- tetragonal Cl5 Ni1 Rb2 (I4mm, no. 107): DFT (PBEsol) formation energy -1.33 eV per atom
- trigonal F6 Li2 Nb1 (P-31m, no. 162): r²SCAN+rVV10 (remark: doubtful: it includes the strain energy of another functional's geometry) formation energy -3.23 eV per atom
- Ir6Al2B (Fm-3m): HSE06 hybrid DFT (remark: doubtful: it includes the strain energy of another functional's geometry) formation energy -0.55 eV per atom
- tetragonal Al1 Cu1 Pd2 (I4/mmm, no. 139): rev-vdW-DF2 (remark: doubtful: it includes the strain energy of another functional's geometry) formation energy -0.63 eV per atom
- rhombohedral As1 La2 P1 (R-3m, no. 166): vdW-DF-C09 (remark: doubtful: it includes the strain energy of another functional's geometry) formation energy -1.58 eV per atom
- monoclinic Al2 As4 Ba2 Sr1 (C2/m, no. 12): PET-OMat-S (machine-learned potential) formation energy -0.93 eV per atom
- monoclinic Hf1 S2 Te2 Zr1 (P2/m, no. 10), 2D form, 1-layer slab: optB88-vdW (remark: doubtful: it includes the strain energy of another functional's geometry) formation energy -1.26 eV per atom
- Sr2RuRhSi2 (P-4m2): DFT-LDA formation energy -0.73 eV per atom
- orthorhombic Pb1 Se2 Sn3 Te2 (Fmm2, no. 42): DFT (PBEsol) formation energy -0.35 eV per atom
- monoclinic Ba5 Bi5 Ga2 (C2/m, no. 12): DFT-LDA (remark: doubtful: it includes the strain energy of another functional's geometry) formation energy -0.81 eV per atom
- rhombohedral N2 Ta1 Y1 (R-3m, no. 166): DFT (PBEsol) formation energy -1.56 eV per atom
- tetragonal Al4 Ni3 Ru1 (P4/mmm, no. 123): N12 (remark: doubtful: it includes the strain energy of another functional's geometry) formation energy -0.71 eV per atom
- monoclinic Br1 In1 S2 Sn1 (P2_1/m, no. 11): r²SCAN+rVV10 formation energy -0.79 eV per atom
- monoclinic Ti4 W1 (P2_1/m, no. 11): PET-MAD-S 1.6 (machine-learned potential) formation energy 0.05 eV per atom
- TaV3Pt12 (Fmm2): DFT (PBEsol) formation energy -0.53 eV per atom
- trigonal Cu1 Ir4 Ru1 W2 (P3m1, no. 156): HSE06 hybrid DFT (remark: doubtful: it includes the strain energy of another functional's geometry) formation energy -0.08 eV per atom
- BeP2 (P41212): HSE06 hybrid DFT formation energy -0.39 eV per atom
- monoclinic Al1 Ga1 Ru8 Ta1 Zr5 (P2/m, no. 10): PET-OMat-S (machine-learned potential) formation energy -0.64 eV per atom
- rhombohedral As8 Au3 Ni1 (R-3, no. 148): MACE-MPA-0 (machine-learned potential) formation energy -0.07 eV per atom
- rhombohedral Ga1 Ni2 Y1 (R-3m, no. 166): MACE-MPA-0 (machine-learned potential) formation energy -0.53 eV per atom
- orthorhombic Ca3 Zn1 (Pnma, no. 62): PET-MAD-S 1.6 (machine-learned potential) formation energy -0.13 eV per atom
- monoclinic At4 Mg1 Sn1 (C2/m, no. 12): r²SCAN+D3(BJ) formation energy -0.93 eV per atom
- monoclinic As1 Bi3 S7 Sn1 (Cm, no. 8): DFT (PBEsol) formation energy -0.31 eV per atom
- monoclinic O10 Os1 P2 Ru3 (C2/m, no. 12): r2SCAN meta-GGA formation energy -1.38 eV per atom